{"formula": "diamond cubic Si", "sg": "Fd-3m", "case": "Sb on Si's site next to interstitial H, charge 0, C3v symmetry", "xc": "HSE06 at r2SCAN's lattice", "H–Si bond length at the defect (64-site supercell, single k-point) [Å]": 1.564}
{"formula": "alpha-quartz SiO₂", "case": "H interstitial neighboring Hf replacing Si, C1-symmetric defect with net charge -1", "xc": "HSE06 at r2SCAN's lattice", "H–Si bond length at the defect (72-site supercell, single k-point) [Å]": 1.750}